Q: What does PBE0-D3(BJ) on r2SCAN+rVV10 geometries give for the reaction B-O + H2S → B-SH + H-O of one molecule with one B-O bond in borophosphosilicate glass with three B and two P to 14 Si (modelled as Si28B6P4O75) (at one 1.36 Å bond picked as typical, with the attacked B bonded to 3 O, and the leaving O to 1 B and 1 Si at an angle of 137° to the bond) (remark: the same calculation in r2SCAN+rVV10 missed its lab check on reaction energies; the glass is a bond-switching model; the attacked bond doesn't fully break)?
A: The reaction energy ΔE referenced to the isolated molecule and the bare glass, negative if favorable is 0.85 eV.

Q: What does HSE06 + one-dimensional multiphonon theory give for vanadium substituting for silicon paired with a vacant carbon site in 4H-SiC (C(h) and Si(h) sites, M = 2 μB (q = +1) and 1 μB (q = 0)) (remark: the spin is unsure; the carrier changes its orbital on the way; from an extrapolated curve; other routes probably dominate; such values missed their lab check badly, and real capture can be far faster)?
A: The direct multiphonon electron capture cross-section at 300 K, charge state +1 is 4.8e-20 cm², the direct multiphonon electron capture cross-section at 150 K, charge state +1 is 2.4e-20 cm², the direct multiphonon electron capture cross-section at 450 K, charge state +1 is 1.5e-19 cm², the electron capture coefficient C_n at 300 K by direct multiphonon capture, initial charge state +1 is 9.4e-13 cm³/s and the apparent activation energy for thermally activated electron capture, from σ_n(T) near 300 K, capture at charge +1 is 0.06 eV.

Task: estimate the DFT (PBEsol) result for magnesium solute at the Σ11[1-10](332) symmetrical tilt grain boundary in face-centered cubic copper (A = 1.20 nm² per solute) (remark: only its sign in r2SCAN was checked against measurements).
Answer: Δ(2γ_int) per solute atom in the Rice-Wang model, solute at its most stable site on either fracture surface (negative = embrittling) -0.30 eV

Task: estimate the r2SCAN on r2SCAN+rVV10 geometries result for an F atom (in F6Mo; bonded to Mo; accepting an H bond from O; one of 5 alike) of reacted MoF6 (split into F5Mo (on Ge) and F (on Si)) on Si0.5Ge0.5(100) surface with OH bound to the Si atom and H to the Ge atom of each dimer, on alternating sides of the row (surface coverage 0.82 nm⁻²) (remark: one random arrangement of the alloy; other products may be lower; less sure, as electrons probably drifted into a level that the hole pulls down).
Answer: final-state partial charge on F from Bader analysis, including the charge of the core hole 0.00 e and change in adsorbate Bader electron population from the ground state to the core-hole state (overestimates electron transfer) 0.48

Task: estimate the TASK result for interstitial O near the interface of Al2SiO5 on GaN(0001) (0.4 Å into the amorphous Al2SiO5 from interface 2, the N face, (000-1), of GaN against Al2SiO5, bonded to 1 H + 1 N at charge 0, bonded to 2 Al at charge -2) (remark: one site in one model; shallow levels aren't counted; includes a wider rearrangement of the stack; the defect moves or rebonds away from this site).
Answer: stable defect charge at E_F − E_V = 0, with E_V that of GaN 0.00 e and stable defect charge state at E_F = E_C of GaN -2 e

Task: estimate the DFT (PBEsol) result for a free-standing 1.91 nm diameter [110] nanowire of CoAl [Pm-3m] (102 atoms per repeat, as Al51Co51) (remark: this method missed its lab check on elements' work functions).
Answer: workfunction ϕ 4.38 eV

Task: estimate the transition-state theory on rev-vdW-DF2//r2SCAN+rVV10 result for the etch step (*O)3SiCl + H2O(g) → (*O)2SiCl(OH) + *OH (H2O breaking the Si-O back bond) on α-cristobalite SiO2(101) at a single-silanol coverage of 4.9 groups/nm² (A_cell = 1.63 nm²) (remark: r2SCAN+rVV10 missed its lab check on barriers; a higher saddle may lie on the way).
Answer: decadic logarithm of the barrier-crossing rate constant in s⁻¹ from the adsorbed state at 25 °C -14.6, decadic logarithm of the barrier-crossing rate constant in s⁻¹ from the adsorbed state at 250 °C -3.0 and decadic logarithm of the barrier-crossing rate constant in s⁻¹ from the adsorbed state at 600 °C 3.2

Q: What does r2SCAN+rVV10 give for EtSH adsorbed on bare tetragonal W2N(001), of the β-Mo2N type (coverage 0.68 × 10¹⁴ cm⁻², molecular state) (remark: this method missed its lab check; the surface is metastable, as it has a lower form; at best metastable, as a reacted form is lower in r2SCAN+rVV10)?
A: The adsorption energy (negative if bound) is -1.64 eV.